Calculated properties

tetragonal TiAl(101) grown on trigonal GaPO₄(10-12), coincidence cell 2
functional: r2SCAN+rVV10
remark: this method failed a lab check: work of separation
interfacial work of separation: 2.11 J m⁻²

Si₁₋ₓGeₓ (x = 0.90625)/Hg₀.₃₁₂₅Zn₀.₆₈₇₅S₀.₃₇₅Se₀.₆₂₅ heterojunction on a (110) Ge substrate
functional: HSE06 with spin–orbit coupling
remark: this method failed a lab check: barrier for electrons
band offset CBM(Hg₀.₃₁₂₅Zn₀.₆₈₇₅S₀.₃₇₅Se₀.₆₂₅) − CBM(Si₀.₀₉₃₇₅Ge₀.₉₀₆₂₅): -0.476 eV

monoclinic MoO₂(100) grown on monoclinic ZrSe₃(001), coincidence cell 2
functional: r2SCAN+rVV10
remark: this method failed a lab check: work of separation
interfacial work of separation: 0.611 J m⁻²

amorphous Al₂O₃ covered by Ag
functional: DFT (r2SCAN)
remark: a learned potential made the glass; this method failed a lab check: effective work function on HfO₂
EWF: 4.10 eV